DFT results

rev-vdW-DF2 run on Ti diffusion in the Ru bulk (remark: the same calculation in r2SCAN missed its lab check) finished: energy of the substitutional Ti above the most stable state of Ti there = 0.00 eV, energy of the pair of substitutional Ti and a vacancy on Ru sites above the most stable state of Ti there = 2.82 eV